{"formula": "trigonal KLaMo2O8", "sg": "P-3m1, no. 164", "xc": "r2SCAN", "formation energy [eV per atom]": -2.58}